crystal; space group; system; functional; result
ZrMo3CN3; Amm2, no. 38; same cell size and shape as ZrNb3CN3; GGA-PBEsol; average DOS within approximately ±0.2 eV of the Fermi level 0.627 states/eV per atom
A15 Ti3Ir; -; +3.6% equibiaxial strain in (001); HSE06 hybrid DFT; "average DOS within approximately ±0.2 eV of the Fermi level 0.719 states/eV per atom; strain energy per atom -1.825 meV atom⁻¹; ⟨σ_∥⟩ (tension positive) 1.588 GPa"
RhPt2NiAl4; Cmmm, no. 65; -; HSE06 hybrid DFT; average DOS within approximately ±0.2 eV of the Fermi level 0.309 states/eV per atom
CaCdAl4; F-43m, no. 216; -; GGA-PBEsol; "average DOS within approximately ±0.2 eV of the Fermi level 0.495 states/eV per atom; Drude plasma energy ħω_p averaged over directions 5.970 eV; orientationally averaged ρλ figure of merit 11.73 10⁻¹⁶ Ω m²"
Ti4GaC2As; P-6m2, no. 187; -; GGA-PBEsol; "average DOS within approximately ±0.2 eV of the Fermi level 0.540 states/eV per atom; shear modulus (VRH average) 84.59 GPa; polycrystalline Young's modulus (Hill) 216.1 GPa; C11 246.7 GPa; C12 136.9 GPa; C13 102.3 GPa"
Mo3Co; Cmmm, no. 65; -; DFT-LDA; "average DOS within approximately ±0.2 eV of the Fermi level 0.716 states/eV per atom; average band velocity magnitude at E_F 4.377 10⁵ m/s"
BaScO3; Pm-3m, no. 221; -; HSE03+SOC; average DOS within approximately ±0.2 eV of the Fermi level 0.842 states/eV per atom
Mg4Pt2SnGe; P-6m2, no. 187; -; DFT-LDA; average DOS within approximately ±0.2 eV of the Fermi level 0.216 states/eV per atom
Ta3Al5; Cmmm, no. 65; -; BEEF-vdW; average DOS within approximately ±0.2 eV of the Fermi level 0.486 states/eV per atom
NbCoPd; Imm2, no. 44; -; GGA-PBEsol; "average DOS within approximately ±0.2 eV of the Fermi level 0.692 states/eV per atom; average band velocity magnitude at E_F 2.963 10⁵ m/s; shear modulus (VRH average) 56.56 GPa; polycrystalline Young's modulus (Hill) 155.9 GPa; ν_H 0.378; polycrystalline longitudinal sound velocity 5.341 km/s"
TaGe2; I4/mmm; -; BEEF-vdW; "average DOS within approximately ±0.2 eV of the Fermi level 0.285 states/eV per atom; average band velocity magnitude at E_F 7.728 10⁵ m/s"
Ta3Tl; P4/mmm; at 4.5 GPa; vdW-DF3-opt1; "average DOS within approximately ±0.2 eV of the Fermi level 0.522 states/eV per atom; average band velocity magnitude at E_F 3.658 10⁵ m/s"